Computed values

[DFT (PBEsol)] interfacial N in the Cu(111)/Si₃N₄(0001) coincidence interface (beta polymorph of Si₃N₄), A = 0.50 nm² per solute, coincidence lattice of 9:1 surface meshes, azimuthal rotation 0°, Si₃N₄ strained by -0.3% and -0.3% (remark: the same calculation in r2SCAN missed its lab check; an idealized interface, with no sites tried inside the Si3N4; the conductor would break within itself first; the fracture surfaces are metastable): Rice-Wang ΔW_sep per solute, solute retained on the cleaved Cu surface (< 0 embrittling) = 0.35 eV
[DFT (r2SCAN)] interstitial H at the Σ7 (321)[-111] symmetric tilt grain boundary in CsCl-type RuAl, 1 solute atom per 1.00 nm² (remark: not checked against measurements; the host has moments that may be an artifact): Rice-Wang embrittlement energy per solute atom, signed negative for embrittlers and positive for cohesion enhancers, solute at its lowest-energy site on either fracture surface = -0.61 eV, solute-induced change in work of separation, with the solute at its most stable site on either fracture surface = -0.10 J/m², segregation energy at the free surface for the solute in its preferred site on either fracture surface, zero at an interstitial site in bulk RuAl (negative = segregates) = -1.05 eV
[DFT (PBEsol)] Cu at the Al(111)/TiN(111) coincidence interface with Ti-terminated TiN, A = 0.90 nm² per solute, coincidence lattice of 13:12 surface meshes, azimuthal rotation 16.1°, TiN strained by -1.7% and -1.7% (remark: the same calculation in r2SCAN missed its lab check; an idealized interface, with no sites tried inside the TiN; the fracture surfaces are metastable; a lower, rearranged form isn't counted; the conductor would break within itself first): Rice-Wang change in work of separation per solute atom, solute on the TiN fracture surface (negative if embrittling) = 0.49 eV
[DFT (r2SCAN)] S at the Σ19 (116)[1-10] symmetric tilt grain boundary in bcc Mo, one solute atom per 0.61 nm² (remark: only its sign was checked against measurements): change in ideal work of separation per segregant atom, Rice-Wang thermodynamic model, segregant remaining at its as-fractured site (negative if embrittling) = -1.26 eV, change in work of separation per unit area (solute left in its as-cleaved position) = -0.33 J/m²
[DFT (PBEsol)] F at the Σ9 (114)[1-10] symmetric tilt grain boundary in fcc Ir, one solute atom per 1.25 nm² (remark: only its sign in r2SCAN was checked against measurements; the parted cell's thin grains changed as it relaxed): Rice-Wang embrittlement energy per solute atom, signed negative for embrittlers and positive for cohesion enhancers, solute at its lowest-energy site on either fracture surface = -3.36 eV
[RPBE] P at the Mo(110)/TiN(111) coincidence interface with Ti-terminated TiN, A = 0.98 nm² per solute, coincidence lattice of 14:13 surface meshes, azimuthal rotation 0.8°, TiN strained by 0.2% and -2.7% (remark: the same calculation in r2SCAN missed its lab check; an idealized interface, with no sites tried inside the TiN): Rice-Wang ΔW_sep per solute, solute retained on the cleaved Mo surface (< 0 embrittling) = -1.56 eV
[DFT (PBEsol)] Si substituting for Ni at the Σ3 (111)[11̄0] symmetric tilt grain boundary in NiAl with the CsCl structure, 1 solute atom per 0.57 nm² (remark: not checked against measurements): Rice-Wang embrittlement energy per solute atom, signed negative for embrittlers and positive for cohesion enhancers, solute at its lowest-energy site on either fracture surface = -1.24 eV
[RPBE] S at the Σ3 (111)[1-10] symmetric tilt grain boundary in fcc Cu, one solute atom per 0.66 nm² (remark: only its sign in r2SCAN was checked against measurements): change in ideal work of separation per segregant atom, Rice-Wang thermodynamic model, segregant remaining at its as-fractured site (negative if embrittling) = -1.29 eV
[DFT (PBEsol)] interstitial N at the Σ11 (113)[1-10] symmetric tilt grain boundary in L12 Al3Sc, one solute atom per 1.11 nm² (remark: not checked against measurements): Rice-Wang embrittlement energy per solute atom, signed negative for embrittlers and positive for cohesion enhancers, solute at its lowest-energy site on either fracture surface = -0.34 eV
[DFT (PBEsol)] C at the Σ13 (31-40)[0001] symmetric tilt grain boundary in hcp Ru, one solute atom per 0.83 nm² (remark: only its sign in r2SCAN was checked against measurements): Rice-Wang embrittlement energy per solute atom, signed negative for embrittlers and positive for cohesion enhancers, solute at its lowest-energy site on either fracture surface = -0.31 eV
[RPBE] sulfur on Al sites in the RuAl(110) / Ti-terminated TiN(111) coincidence interface, A = 1.64 nm² per solute, coincidence lattice of 13:21 surface meshes, azimuthal rotation 11.3°, TiN strained by 1.7% and -1.2% (remark: the same calculation in r2SCAN missed its lab check; an idealized interface, with no sites tried inside the TiN; the conductor would break within itself first): Rice-Wang change in work of separation per solute atom, solute on the TiN fracture surface (negative if embrittling) = -0.80 eV
[RPBE] Mn substituting for Al at the metastable Σ5 (310)[001] symmetric tilt grain boundary in θ-CuAl₂, 1 solute atom per 0.91 nm² (remark: not checked against measurements): change in ideal work of separation per segregant atom, Rice-Wang thermodynamic model, segregant remaining at its as-fractured site (negative if embrittling) = 0.40 eV
[DFT (PBEsol)] P substituting for Si at the coincidence interface of C54 TiSi2(001) with Ru(0001), area per solute atom 0.79 nm², surface unit cell ratio 1:3, rotation angle 29.9°, Ru strain 2% and 1.4%, axis convention a < b < c (remark: the same calculation in r2SCAN missed its lab check; an idealized interface, with no sites tried inside the Ru; the conductor would break within itself first): Rice-Wang change in work of separation per solute atom, solute on the TiSi₂ fracture surface (negative if embrittling) = -0.03 eV
[RPBE] Sb substituting for Si at the (211) twin boundary in C11b MoSi2, one solute atom per 0.85 nm² (remark: not checked against measurements): change in ideal work of separation per segregant atom, Rice-Wang thermodynamic model, segregant remaining at its as-fractured site (negative if embrittling) = -1.08 eV